Compound; Space group; Functional; Energy to give off solid La [eV per La atom]
orthorhombic La2IrAu; Pmc2_1, No. 26; r2SCAN; 1.06